Calculated properties

Q: What does HSE06 on r2SCAN geometries give for an O atom (bonded to 2 In, 1 Ga and 1 Zn at 1.93 to 2.22 Å) in glassy InGaZnO4 (defect-free, melt-quenched sample 8) (remark: such values missed their lab check; a learned potential made the glass)?
A: The ¹⁷O quadrupole coupling constant (C_Q) is -3.09 MHz.

Q: What does DFT (r2SCAN) give for an O atom (bonded to 1 Ga and 3 Zn; 2.60 Å from the defect) at interstitial H (charge -1; as H on metal; nearest metals Ga at 1.6 Å, In at 2.2 Å, Zn at 2.5 Å, In at 3.4 Å and Ga at 3.5 Å) in amorphous In-Ga-Zn-O (In:Ga:Zn = 1:1:4) (remark: such values missed their lab check; a learned potential made the glass; usually not the lowest form at this charge; includes a lasting rearrangement of the glass)?
A: The ¹⁷O quadrupole coupling constant (C_Q) is -1.60 MHz and the asymmetry η_Q of the quadrupole coupling tensor is 0.40.

Task: estimate the DFT (r2SCAN) result for an O atom (bonded to 2 In and 2 Zn; to 3 In and 2 Zn without the defect; 3.57 Å from the defect) at interstitial H (charge -1; as a hydroxyl; nearest metals Zn at 2.4 Å, Zn at 2.4 Å, In at 2.5 Å, In at 2.6 Å and Zn at 3.4 Å) in amorphous In-Zn oxide (In:Zn = 1:3) (remark: such values missed their lab check; a learned potential made the glass; it may ionize in a larger cell; metals trap two of the electrons, and in HSE06 such forms are almost never as stable as charge +1).
Answer: ¹⁷O quadrupole coupling constant (C_Q) 1.30 MHz and asymmetry η_Q of the quadrupole coupling tensor 0.45

Task: estimate the DFT (r2SCAN) result for an O atom (bonded to 2 In, 1 Ga and 1 Zn; 3.95 Å from the defect) at interstitial H (charge -1; as H on metal; nearest metals Zn at 1.5 Å, Ga at 2.1 Å, In at 2.6 Å, In at 3.2 Å and Ga at 3.5 Å) in amorphous In-Ga-Zn oxide (In:Ga:Zn = 2:1:1) (remark: such values missed their lab check; a learned potential made the glass; usually not the lowest form at this charge; the sign means little, as η is near 1).
Answer: ¹⁷O quadrupole coupling constant (C_Q) 0.93 MHz and asymmetry η_Q of the quadrupole coupling tensor 0.99

Q: What does HSE06 on r2SCAN geometries give for an O atom (bonded to 2 In and 1 Ga; 3.46 Å from the defect) at interstitial H (charge -1; as H on metal; nearest metals Ga at 1.6 Å, In at 1.8 Å, Ga at 3.3 Å, In at 3.3 Å and In at 3.5 Å) in a-InGaO (In:Ga = 1:1) (remark: such values missed their lab check; a learned potential made the glass; usually not the lowest form at this charge; includes a lasting rearrangement of the glass)?
A: The ¹⁷O quadrupole coupling constant (C_Q) is 5.36 MHz.